With HSE06 (partly with r2SCAN force constants) + T-matrix and Boltzmann transport, we obtain for the point defect Niᵢ in 4H-SiC (4H polytype, neutral, 1e20 defects/cm³) (remark: the same calculation in r2SCAN missed its lab check; from a small supercell, whose images affect the defect strongly) a mean phonon-defect scattering rate at 2 THz (force-constant perturbation only) of 0.067 ns⁻¹, a mean phonon-defect scattering rate at 3 THz (force-constant perturbation only) of 0.37 ns⁻¹, a mean phonon-defect scattering rate at 4 THz (force-constant perturbation only) of 1.3 ns⁻¹, a mean phonon-defect scattering rate at 6 THz (force-constant perturbation only) of 8.7 ns⁻¹, a mean phonon-defect scattering rate at 8 THz (force-constant perturbation only) of 41 ns⁻¹ and a mean phonon-defect scattering rate at 12 THz (force-constant perturbation only) of 52 ns⁻¹.